First-principles data

With RPBE, we obtain for a single Bi adatom on bare NiSi(010), in the setting Pnma, whose b is the shortest axis (remark: the same calculation in r2SCAN+rVV10 missed its lab check on barriers; the thin slab distorts; the surface is metastable, as it has a lower form) an E_a for hopping along the second-fastest diffusion direction of 0.636 eV. Calculations on an isolated Cu adatom on a pseudomorphic Ru monolayer on Mo(110) with RPBE (remark: not checked against measurements; probably depends on the cell's size; the added element's arrangement is assumed) yield an E_a for hopping along the second-fastest diffusion direction of 0.453 eV. Calculations on a single Ag adatom on bare InAs(110) with r²SCAN+rVV10 (remark: this method missed its lab check on barriers; the program warned about an electronic state) yield an E_a for hopping along the second-fastest diffusion direction of 0.867 eV.